Calculated properties

non-crystalline Sn₀.₇₆Mg₀.₂₄Ox by r2SCAN+rVV10 (remark: a learned potential made the glass; this method failed its lab check; its conductivities tend to be low) → Allen-Feldman thermal conductivity at 300 K 0.832 W m-1 K-1, thermal diffusivity α at 300 K 0.334 mm²/s
non-crystalline PbO-Bi₂O₃-SiO₂ (molar ratio 57.7:19.4:22.9) by r2SCAN+rVV10 (remark: a learned potential made the glass; the cells have voids; this method failed its lab check; its conductivities tend to be low) → Allen-Feldman thermal conductivity at 300 K 0.332 W m-1 K-1, thermal diffusivity α at 300 K 0.190 mm²/s
non-crystalline SiBCH (atomic ratio Si:B:C:H = 12:10:46:32, ρ = 2.359 g/cm³) by r2SCAN+rVV10 (remark: a learned potential made the glass; this method failed its lab check; its conductivities tend to be low) → Allen-Feldman thermal conductivity at 300 K 1.04 W m-1 K-1, thermal diffusivity α at 300 K 0.495 mm²/s
non-crystalline InZnOx (In:Zn = 71:29) by r2SCAN+rVV10 (remark: a learned potential made the glass; this method failed its lab check; its conductivities tend to be low) → Allen-Feldman thermal conductivity at 300 K 0.816 W m-1 K-1, thermal diffusivity α at 300 K 0.319 mm²/s
non-crystalline ZnInSnOx (Zn:In:Sn = 50:39:11) by r2SCAN+rVV10 (remark: a learned potential made the glass; this method failed its lab check; its conductivities tend to be low) → Allen-Feldman thermal conductivity at 300 K 0.767 W m-1 K-1, thermal diffusivity α at 300 K 0.297 mm²/s
amorphous Al38Zr35Si27 oxide by r2SCAN+rVV10 (remark: a learned potential made the glass; this method failed its lab check; its conductivities tend to be low) → Allen-Feldman thermal conductivity at 300 K 0.945 W m-1 K-1, thermal diffusivity α at 300 K 0.418 mm²/s
non-crystalline InZnOx (In:Zn = 69:31) by r2SCAN+rVV10 (remark: a learned potential made the glass; this method failed its lab check; its conductivities tend to be low) → Allen-Feldman thermal conductivity at 300 K 0.826 W m-1 K-1, thermal diffusivity α at 300 K 0.320 mm²/s
amorphous Si58H42 at 2.048 g/cm³ by r2SCAN+rVV10 (remark: a learned potential made the glass; this method failed its lab check; its conductivities tend to be low) → Allen-Feldman thermal conductivity at 300 K 0.530 W m-1 K-1, thermal diffusivity α at 300 K 0.287 mm²/s